- ZnBe2Te3 in P61: r2SCAN+rVV10 atomic volume 24.2 Å³/atom
- orthorhombic CaTi3VSiN3 in Cmcm: DFT (r2SCAN) E_f -1.40 eV/atom
- rhombohedral CsLaO2 in R-3m: r2SCAN+rVV10 total magnetic moment per atom 0.00 μB/atom
- trigonal LiMgHf2B6 in P-3m1: DFT (r2SCAN) calculated E_gap 0.00 eV
- cubic zirconium vanadate in Pa-3: hybrid DFT (HSE06) total magnetic moment per atom 0.00 μB/atom
- MgCu2Si2 in I4/mmm, (114) surface: DFT (PBEsol) surface energy per unit area 1.22 J m⁻²
- triclinic FeSi2O5(OH) in P-1: r2SCAN+U+rVV10 shear modulus G 33 GPa, Young's modulus E 83 GPa
- rhombohedral Cs3Pt2 in R-3: r2SCAN+rVV10 shear modulus G 5 GPa, Young's modulus E 13 GPa
- tetragonal Sr10Ca2Ga4Al10O32Te in I-4: hybrid DFT (HSE06) calculated E_gap 2.49 eV
- cubic Ac4C9 in I-43d: DFT (r2SCAN) atomic volume 17.4 Å³/atom
- orthorhombic SrCu3Al2 in Pnma: DFT (r2SCAN) total magnetic moment per atom 0.00 μB/atom
- Ba2CdO3 in Pnma: hybrid DFT (HSE06) calculated lowest direct bandgap 2.27 eV, bandgap calculated with spin–orbit coupling (SOC) 2.27 eV
- hexagonal CsV9Sn7Sb4 in P6/mmm: a learned potential, on a structure that the potential relaxed and DFT didn't mean atomic volume of the structure optimised with a machine-learned potential and not with DFT 22.57 Å³/atom, formation energy from a machine-learning potential on its own relaxed structure without DFT relaxation -0.236 eV/atom, MLIP energy above competing phases (MLIP-relaxed structure, no DFT relaxation) 16 meV atom⁻¹
- Hg3Al2Sn6I16Cl8 in P-1, (001) surface: r2SCAN+rVV10 semilocal IP 7.78 eV, EA (semi-local DFT) 5.81 eV
- orthorhombic HfGeSi in Cmcm: DFT (r2SCAN) density 9.10 g/cc, decomposition energy ΔEd (compound minus competing phases) 52 meV atom⁻¹, E_coh 5.49 eV/atom, DOS at the Fermi level 0.21 per eV per atom
- triclinic Ca7In2O10 in P-1: hybrid DFT (HSE06) calculated lowest direct bandgap 4.70 eV